Calculated properties

| crystal | symmetry | theory | result |
|---|---|---|---|
| Ca7Ag16CdTe16 | P2/m, #10 | HSEsol | total magnetic moment per atom 0.00 Bohr magnetons per atom |
| Sc5Te8 | C2/m | r2SCAN+rVV10 | bulk modulus B_0 39 GPa |